* amorphous Ga-Zn-O with Ga:Zn = 1:5, Zn atom (with a share of the trapped electrons; neighbours O at 1.92, 2.06 and 2.15 Å; nearest metal Zn at 2.45 Å; 2.76 Å from the defect) at interstitial H (charge -1; as a hydroxyl; nearest metals Zn at 2.5 Å, Zn at 2.6 Å, Zn at 2.7 Å, Zn at 2.8 Å and Zn at 2.9 Å): LAK ΔSCF on r2SCAN geometries (remark: not checked against measurements; a learned potential made the glass; metals trap two of the electrons, and in HSE06 such forms are almost never as stable as charge +1; includes a lasting rearrangement of the glass; without the cell's charged background, about 0.2 eV higher per unit of positive charge) Zn 2p XPS binding energy shift vs. the mean over Zn atoms in the defect-free film 0.21 eV
* amorphous In-Zn-O with In:Zn = 1:5, Zn atom (neighbours O at 1.93, 1.94, 1.96 and 2.08 Å; nearest metal Zn at 2.67 Å; 3.89 Å from the defect) at interstitial H (charge +1; as a hydroxyl; nearest metals Zn at 2.4 Å, Zn at 2.5 Å, Zn at 2.5 Å, Zn at 2.6 Å and Zn at 2.6 Å): HSE06 ΔSCF on r2SCAN geometries (remark: not checked against measurements; a learned potential made the glass; includes a lasting rearrangement of the glass; without the cell's charged background, about 0.2 eV higher per unit of positive charge) Zn 2p XPS binding energy shift vs. the mean over Zn atoms in the defect-free film -0.09 eV